Calculated properties

crystal & symmetry & case & theory & nearest-neighbour distance of Be in the bulk, charge state +2 [Å] & Löwdin atomic charge on Be in the bulk (q = +2) [e] \\
\hline
GaAs & No. 216 & interstitial beryllium at the 30° Shockley partial with an gallium core, Burgers vector 1/6⟨112⟩, line along ⟨110⟩, glide plane (111), core structure: glide set, with its core atoms paired along the line, one defect per 16.0 Å of line & r2SCAN meta-GGA & 2.41 & 1.48 \\